- Li4Si2H in Cmmm, (021) surface, ending in Li over Li and Si and, on the other side, ending in Li over Si: r2SCAN meta-GGA γ_avg 0.75 J m-2, average tensile surface stress (τ11 + τ22)/2 0.1 N/m
- YCu4Al8 in I4/mmm, (100) surface, ending in Al over Al and 4 Cu and, on the other side, ending in YAl4 over Al: r2SCAN meta-GGA γ_avg 1.09 J m-2, average tensile surface stress (τ11 + τ22)/2 2.4 N/m
- PtCa2O4 in Pbam, (010) surface, top layer O, then Pt and, on the other side, top layer Ca, then O: r2SCAN meta-GGA γ_avg 1.49 J m-2, occupied surface-state energy relative to the VBM 0.23 eV, depth of empty surface states below the conduction band minimum 0.33 eV, average tensile surface stress (τ11 + τ22)/2 -0.5 N/m
- FeW3Ta4 in Pmmm, (011) surface, top layer half a layer of TaFe, then TaW: r2SCAN meta-GGA γ_avg 3.35 J m-2, average tensile surface stress (τ11 + τ22)/2 2.5 N/m